the transition state for the gas-phase protolysis reaction SiCl4 + N2H4 → SiCl3NHNH2 + HCl (on the singlet potential energy surface) was studied in ωB97X-D3(BJ), where its length of the forming H–Cl bond equals 1.80 angstrom and its Mayer bond order of the forming H-Cl bond equals 0.34.